Computed values

## thermal NiCl2·TMEDA/Si3H8 ALD process for NiSi on the Ni,Si-terminated (010) face of NiSi, with lattice axes chosen so that b < a < c, doses: 10 Pa for 2 s then 100 Pa for 10 s, with 5 s purges, tmeda: tetramethylethylenediamine
a mean-field microkinetic model on r2SCAN+rVV10//rev-vdW-DF2 (worse than guessing on published processes) results
remark: this model missed its lab check; growth from the precursor alone may be false; the model has no sink for the precursor's carbon, so any that stays limits growth; some by-products' volatility is assumed; the precursor may be bound too weakly, as this method favours another spin; saturation is unsure, as dense layers rebuild the surface; self-limited growth, off the film's composition; the amount may depend on the film's assumed reach; the cycles swing, perhaps falsely, and their mean is taken
net Ni growth per cycle (100 °C): 0.99 atoms/nm²
net Si growth per cycle (100 °C): 1.8 atoms/nm²